r2SCAN on r2SCAN+rVV10 geometries gives a surface Ga atom (bonded to 3 O, and to C of the adsorbate; 1.2 Å below the adsorbate-free surface's top heavy atom) beside reacted CF2 (split into CF (on Ga and O) and F (on Ga and Zn)) on bare non-crystalline InGaZnO₄ (coverage 0.86 per nm²) (remark: one small patch, and a learned potential made the glass; other products may be lower) a Ga Bader charge (ground state) of 1.79 e and a Bader charge of Ga with the core hole (hole charge included) of 2.14 e.
DFT (r2SCAN) predicts that O on N's site next to interstitial H in wurtzite GaN (P63mc) (charge 0, atom: Ga with 1 O at 1.92 Å and 3 N at 1.92 to 1.94 Å, 1.9 Å from the defect) has a net Bader charge on Ga in the ground state of 1.66 e and a defect-induced change in the Bader charge on gallium of 0.05 e.
DFT (r2SCAN) predicts that Au on Ga's site in β-Ga2O3 (C2/m) (charge +2, on the Ga site with 6 O at 1.94 to 2.07 Å, atom: Ga with 6 O at 1.90 to 2.17 Å, 3.2 Å from the defect) has a net Bader charge on Ga in the ground state of 1.99 e and a defect-induced change in the Bader charge on gallium of -0.01 e.
DFT (r2SCAN) predicts that C on the As site complexed with an As-site vacancy in zinc-blende GaAs (charge +2) has a QTAIM charge of a single Ga atom 4.8 Å away from the defect centre of 0.61 e, an As Bader charge (mean of 4 atoms, 5.2 Å from defect centre) of -0.67 e, an As Bader charge (mean of 3 atoms, 5.4 Å from defect centre) of -0.65 e, a QTAIM charge of a single As atom 5.9 Å away from the defect centre of -0.66 e and a QTAIM charge of a single As atom 6.1 Å away from the defect centre of -0.66 e.